First-principles data

Calculations on Cd2 Cu1 F8 Sr1 (Cmmm) with MACE-MPA-0 (machine-learned potential) yield a VRH shear modulus G of 19.96 GPa, a Young's modulus E in the Hill approximation of 53.84 GPa, a Poisson's ratio from the Hill-averaged bulk and shear moduli of 0.349, a polycrystalline longitudinal sound velocity of 4.342 km/s, a v_t (polycrystal) of 2.093 km/s and an elastic Debye temperature θ_D of 277.8 K.

Calculations on Lu1 Na1 Se2 (R-3m) with DFT-PBEsol yield a VRH shear modulus G of 28.47 GPa, a Young's modulus E in the Hill approximation of 70.04 GPa, a C11 of 96.68 GPa, a C12 of 24.16 GPa and a C13 of 23.03 GPa.

Calculations on K1 Rh1 S2 (R3m) with PET-OMAD-S (machine-learned potential) yield a VRH shear modulus G of 35.12 GPa, a Young's modulus E in the Hill approximation of 90.25 GPa, a C11 of 134.5 GPa, a C12 of 53.64 GPa, a C13 of 41.30 GPa and a C33 of 98.52 GPa.

Calculations on Au1 C4 Cu1 K2 (P4/mmm) with PET-MAD-S 1.6+D3(BJ) (machine-learned potential) yield a VRH shear modulus G of 17.56 GPa, a Young's modulus E in the Hill approximation of 45.55 GPa, a C11 of 29.74 GPa, a C12 of 15.58 GPa, a C13 of 1.26 GPa and a C33 of 384.2 GPa.

Calculations on Au1 I1 O2 Sr2 (R-3m) with DFT (r2SCAN) yield a VRH shear modulus G of 18.17 GPa, a Young's modulus E in the Hill approximation of 48.52 GPa, a C11 of 81.54 GPa, a C12 of 40.83 GPa and a C13 of 28.71 GPa.

With MACE-MPA-0 (machine-learned potential), we obtain for Ge1 O4 V1 (I-4) (remark: doubtful: it relaxed to a cell whose proportions differ from the given one's by over 8%) a VRH shear modulus G of 10.23 GPa, a Young's modulus E in the Hill approximation of 25.96 GPa, a C11 of 39.82 GPa, a C12 of -3.10 GPa, a C13 of 15.44 GPa and a C33 of 39.36 GPa.

With PET-OMat-S (machine-learned potential), we obtain for TiWAl10 (P312) a VRH shear modulus G of 76.31 GPa, a Young's modulus E in the Hill approximation of 184.6 GPa, a C11 of 187.1 GPa, a C12 of 56.18 GPa, a C13 of 63.28 GPa and a C33 of 218.2 GPa.

With Stillinger-Weber (force field), we obtain for Cd5 Hg1 S3 Te3 (Cm) a VRH shear modulus G of 25.07 GPa, a Young's modulus E in the Hill approximation of 64.41 GPa, a Poisson's ratio from the Hill-averaged bulk and shear moduli of 0.284, a polycrystalline longitudinal sound velocity of 3.754 km/s, a v_t (polycrystal) of 2.061 km/s and an elastic Debye temperature θ_D of 222.4 K.

With PET-OMat-S (machine-learned potential), we obtain for Fe1 Sn5 (I4/mcm) a VRH shear modulus G of 15.48 GPa, a Young's modulus E in the Hill approximation of 42.21 GPa, a C11 of 80.94 GPa, a C12 of 25.54 GPa, a C13 of 41.82 GPa and a C33 of 86.98 GPa.

Calculations on AlB4P5 (R3m) with PET-MAD-S 1.6 (machine-learned potential) yield a VRH shear modulus G of 107.1 GPa, a Young's modulus E in the Hill approximation of 256.4 GPa, a C11 of 284.6 GPa, a C12 of 50.70 GPa, a C13 of 62.80 GPa and a C33 of 353.1 GPa.

Calculations on Ag2 Al9 Cu1 (C2/m) with PET-OMat-S (machine-learned potential) yield a VRH shear modulus G of 10.40 GPa, a Young's modulus E in the Hill approximation of 29.90 GPa, a Poisson's ratio from the Hill-averaged bulk and shear moduli of 0.437, a polycrystalline longitudinal sound velocity of 4.596 km/s, a v_t (polycrystal) of 1.535 km/s and an elastic Debye temperature θ_D of 204.8 K.

Calculations on Ag1 Ni1 Pt5 (R3m) with EAM (force field) yield a VRH shear modulus G of 59.31 GPa, a Young's modulus E in the Hill approximation of 163.0 GPa, a C11 of 320.4 GPa, a C12 of 185.7 GPa, a C13 of 162.6 GPa and a C33 of 291.9 GPa.

With PET-OMAD-S (machine-learned potential), we obtain for Hg1 S1 Se1 Zn1 (R3m) a VRH shear modulus G of 20.72 GPa, a Young's modulus E in the Hill approximation of 55.67 GPa, a C11 of 83.09 GPa, a C12 of 44.45 GPa, a C13 of 42.07 GPa and a C33 of 113.4 GPa.

With MACE-MPA-0 (machine-learned potential), we obtain for P1 Pt2 (P4/mmm) a VRH shear modulus G of 32.87 GPa, a Young's modulus E in the Hill approximation of 92.70 GPa, a maximum zone-centre vibrational frequency of the computational cell of 199.9 cm⁻¹, a Poisson's ratio from the Hill-averaged bulk and shear moduli of 0.410, a polycrystalline longitudinal sound velocity of 3.848 km/s and a v_t (polycrystal) of 1.504 km/s.

Calculations on Al1 F1 S1 (P-1) with optPBE-vdW yield a VRH shear modulus G of 15.39 GPa, a Young's modulus E in the Hill approximation of 38.86 GPa and a Poisson's ratio from the Hill-averaged bulk and shear moduli of 0.263.

Calculations on Cu2 In2 Ni1 Rh1 Zr2 (P-4m2) with PET-OMat-S (machine-learned potential) yield a VRH shear modulus G of 38.63 GPa, a Young's modulus E in the Hill approximation of 105.5 GPa, a C11 of 197.6 GPa, a C12 of 73.51 GPa, a C13 of 119.8 GPa and a C33 of 155.8 GPa.

With PET-OMAD-S (machine-learned potential), we obtain for ordered Cs0.5K2.5As (P3m1) (using the CsK5P2 cell parameters) a VRH shear modulus G of 8.21 GPa, a Young's modulus E in the Hill approximation of 21.19 GPa, a C11 of 29.50 GPa, a C12 of 13.89 GPa, a C13 of 7.40 GPa and a C33 of 35.19 GPa.

With MACE-MPA-0+D3(BJ) (machine-learned potential), we obtain for LiO2I (Cmcm) a VRH shear modulus G of 14.53 GPa, a Young's modulus E in the Hill approximation of 38.28 GPa and a Poisson's ratio from the Hill-averaged bulk and shear moduli of 0.317.

With MACE-MPA-0 (machine-learned potential), we obtain for CrAu2 (Pnma) (remark: not the ground state) a VRH shear modulus G of 37.30 GPa, a Young's modulus E in the Hill approximation of 102.0 GPa, a Poisson's ratio from the Hill-averaged bulk and shear moduli of 0.368, a polycrystalline longitudinal sound velocity of 3.543 km/s, a v_t (polycrystal) of 1.619 km/s and an elastic Debye temperature θ_D of 209.8 K.

Calculations on Br6 Rb2 Ta1 (Fm-3m) with SevenNet-l3i5 (machine-learned potential) yield a VRH shear modulus G of 3.95 GPa, a Young's modulus E in the Hill approximation of 10.44 GPa, a C11 of 13.29 GPa, a C12 of 7.92 GPa, a C44 of 5.12 GPa and a Poisson's ratio from the Hill-averaged bulk and shear moduli of 0.321.

Calculations on Ge2 Os2 Sc1 (I4/mmm) with MACE-MPA-0 (machine-learned potential) yield a VRH shear modulus G of 35.69 GPa, a Young's modulus E in the Hill approximation of 99.51 GPa, a C11 of 203.6 GPa, a C12 of 113.5 GPa, a C13 of 141.4 GPa and a C33 of 222.9 GPa.

With MACE-MPA-0 (machine-learned potential), we obtain for Co1 Cu4 Ti3 (P4mm) a VRH shear modulus G of 35.21 GPa, a Young's modulus E in the Hill approximation of 96.76 GPa, a C11 of 138.7 GPa, a C12 of 118.9 GPa, a C13 of 117.3 GPa and a C33 of 178.7 GPa.

Calculations on MgAg2SnTe3Se (Amm2) (Cm order with 42% unlike pairs) with PET-OMat-S (machine-learned potential) yield a VRH shear modulus G of 11.79 GPa, a Young's modulus E in the Hill approximation of 31.99 GPa, a maximum zone-centre vibrational frequency of the computational cell of 253.5 cm⁻¹, a relative energy vs. the Cm ordering with 50% heteroatomic pairs of 6.451 meV/atom, a Poisson's ratio from the Hill-averaged bulk and shear moduli of 0.356 and a polycrystalline longitudinal sound velocity of 3.190 km/s.

With SevenNet-0 (machine-learned potential), we obtain for Sr4Al5Si (Amm2) a VRH shear modulus G of 13.47 GPa, a Young's modulus E in the Hill approximation of 35.69 GPa, a Poisson's ratio from the Hill-averaged bulk and shear moduli of 0.325, a polycrystalline longitudinal sound velocity of 4.238 km/s, a v_t (polycrystal) of 2.159 km/s and an elastic Debye temperature θ_D of 233.1 K.